With r2SCAN+rVV10, we obtain for ordered In0.5Ga0.5Se0.5S0.5 (P3m1) an elastic stiffness C11 of 88.8 GPa, an elastic stiffness C12 of 25.7 GPa, an elastic stiffness C13 of 12.5 GPa, an elastic stiffness C33 of 30.6 GPa, an elastic stiffness C44 of 9.7 GPa and an elastic stiffness C14 of 5.7 GPa.
With r2SCAN+U, we obtain for CoMnO3 (C2/m) an average Bader charge of Co of 1.43 e, an average Bader charge of Mn of 1.98 e and an average Bader charge of O of -1.14 e.
Calculations on Li2EuSiO4 (I-42m) with DFT-HSE06 yield a theoretical band-gap energy of 3.09 eV.
With DFT-r2SCAN, we obtain for Sr2MgCu2 (Immm) an elastic stiffness C44 of 16.2 GPa, an elastic stiffness C55 of 24.1 GPa and an elastic stiffness C66 of 15.2 GPa.